Simulation summary

amorphous indium zinc oxide with an atomic In:Zn ratio of 1:3, Zn atom (bonded to 4 O; 3.54 Å from the defect) at interstitial H (charge +1; as a hydroxyl; nearest metals Zn at 2.3 Å, Zn at 2.4 Å, Zn at 2.5 Å, Zn at 2.6 Å and Zn at 2.7 Å) by LAK on r2SCAN geometries (remark: such values missed their lab check; a learned potential made the glass; the sign means little, as η is near 1) => quadrupole coupling C_Q of ⁶⁷Zn 18.9 MHz
amorphous In-Ga-Zn-O (In:Ga:Zn = 1:3:6), Zn atom (bonded to 3 O; to 4 O without the defect; 1.77 Å from the defect) at an O vacancy (charge 0; the missing O was bonded to 2 In, 1 Ga and 1 Zn; nearest metals Zn at 1.8 Å, In at 1.8 Å, Ga at 2.3 Å, In at 2.6 Å and Zn at 3.3 Å) by HSE06 on r2SCAN geometries (remark: such values missed their lab check; a learned potential made the glass; it may ionize in a larger cell) => quadrupole coupling C_Q of ⁶⁷Zn 34.6 MHz
amorphous gallium zinc oxide with an atomic Ga:Zn ratio of 1:5, Zn atom (bonded to 4 O; 3.34 Å from the defect) at an O vacancy holding one H (charge -1; as H on metal; the missing O was bonded to 4 Zn; nearest metals Zn at 1.4 Å, Zn at 1.6 Å, Zn at 1.8 Å, Zn at 2.2 Å and Zn at 3.6 Å) by HSE06 on r2SCAN geometries (remark: such values missed their lab check; a learned potential made the glass; metals trap two of the electrons, and in HSE06 such forms are almost never as stable as charge +1) => quadrupole coupling C_Q of ⁶⁷Zn 17.3 MHz
low-density a-InGaZnO4 (ρ = 5.24 g/cm³), Zn atom (bonded to 4 O; to 3 O without the defect; 3.75 Å from the defect) at interstitial H (charge -1; as H on metal; nearest metals Ga at 1.5 Å, Ga at 2.8 Å, Zn at 3.0 Å, Ga at 3.1 Å and Zn at 3.7 Å) by HSE06 on r2SCAN geometries (remark: such values missed their lab check; a learned potential made the glass; usually not the lowest form at this charge) => quadrupole coupling C_Q of ⁶⁷Zn 48.2 MHz
amorphous indium zinc oxide with an atomic In:Zn ratio of 1:5, Zn atom (bonded to 4 O; 3.77 Å from the defect) at an O vacancy (charge +2; the missing O was bonded to 4 Zn; nearest metals Zn at 2.1 Å, Zn at 2.5 Å, Zn at 2.6 Å, Zn at 2.7 Å and Zn at 3.7 Å) by HSE06 on r2SCAN geometries (remark: such values missed their lab check; a learned potential made the glass; includes a lasting rearrangement of the glass) => quadrupole coupling C_Q of ⁶⁷Zn 16.3 MHz
amorphous In-Ga-Zn oxide (In:Ga:Zn = 3:1:2), Zn atom (bonded to 4 O and 1 H; to 4 O without the defect; 2.16 Å from the defect) at interstitial H (charge -1; as H on metal; nearest metals Ga at 1.7 Å, In at 1.9 Å, Zn at 2.2 Å, Ga at 3.0 Å and In at 3.4 Å) by LAK on r2SCAN geometries (remark: such values missed their lab check; a learned potential made the glass; the structure isn't a minimum in HSE06; usually not the lowest form at this charge) => quadrupole coupling C_Q of ⁶⁷Zn 24.4 MHz
amorphous In-Ga-Zn-O (In:Ga:Zn = 5:1:6), Zn atom (bonded to 5 O; 3.90 Å from the defect) at an O vacancy holding one H (charge -1; as H on metal; the missing O was bonded to 1 In, 1 Ga and 1 Zn; nearest metals Ga at 1.6 Å, In at 2.2 Å, Zn at 2.9 Å, In at 3.3 Å and In at 3.5 Å) by LAK on r2SCAN geometries (remark: such values missed their lab check; a learned potential made the glass; it may ionize in a larger cell; metals trap two of the electrons, and in HSE06 such forms are almost never as stable as charge +1) => quadrupole coupling C_Q of ⁶⁷Zn -13.2 MHz
amorphous In-Ga-Zn-O (In:Ga:Zn = 2:1:3), Zn atom (bonded to 5 O; 3.73 Å from the defect) at an O vacancy holding one H (charge -1; as H on metal; the missing O was bonded to 1 In, 2 Ga and 1 Zn; nearest metals Ga at 1.3 Å, In at 1.7 Å, Zn at 2.7 Å, Ga at 3.1 Å and Zn at 3.3 Å) by LAK on r2SCAN geometries (remark: such values missed their lab check; a learned potential made the glass; metals trap two of the electrons, and in HSE06 such forms are almost never as stable as charge +1) => quadrupole coupling C_Q of ⁶⁷Zn 15.3 MHz
amorphous indium zinc oxide with an atomic In:Zn ratio of 1:1, Zn atom (bonded to 4 O at 1.93 to 2.04 Å), pristine structure from quench run 3 by r2SCAN meta-GGA (remark: such values missed their lab check; a learned potential made the glass) => quadrupole coupling C_Q of ⁶⁷Zn -16.1 MHz, field-gradient asymmetry η 0.37
amorphous In-Ga-Zn-O (In:Ga:Zn = 1:3:2), Zn atom (bonded to 5 O; to 4 O without the defect; 3.66 Å from the defect) at interstitial H (charge -1; as H on metal; nearest metals Zn at 1.6 Å, In at 2.1 Å, Ga at 2.4 Å, Ga at 3.1 Å and Ga at 3.2 Å) by HSE06 on r2SCAN geometries (remark: such values missed their lab check; a learned potential made the glass; usually not the lowest form at this charge; includes a lasting rearrangement of the glass) => quadrupole coupling C_Q of ⁶⁷Zn 20.0 MHz
amorphous In-Ga-Zn-O (In:Ga:Zn = 1:1:4), Zn atom (bonded to 4 O; 3.14 Å from the defect) at interstitial H (charge +1; as a hydroxyl; nearest metals Zn at 2.3 Å, Ga at 2.5 Å, Zn at 2.5 Å, In at 2.6 Å and Zn at 2.9 Å) by r2SCAN meta-GGA (remark: such values missed their lab check; a learned potential made the glass; includes a lasting rearrangement of the glass) => quadrupole coupling C_Q of ⁶⁷Zn 12.8 MHz, field-gradient asymmetry η 0.42
amorphous In-Ga-Zn-O (In:Ga:Zn = 5:1:3), Zn atom (bonded to 4 O at 1.92 to 1.99 Å), pristine structure from quench run 4 by r2SCAN with semicore states (remark: such values missed their lab check; a learned potential made the glass) => quadrupole coupling C_Q of ⁶⁷Zn 17.2 MHz